DFT results

Calculations on diffusion of the pair of substitutional Si and a vacancy on Al sites along the coincidence interface of Al-terminated θ-CuAl2(001) with O-terminated α-quartz SiO2(0001) (3:5 supercell match, relative rotation 15°, with the strain (3.5% and -0.4%) applied to SiO₂) with DFT (r2SCAN) (remark: this method missed its lab check; an idealized interface) yield an E_segr vs the same defect in bulk CuAl₂ (<0 = bound) of -1.82 eV.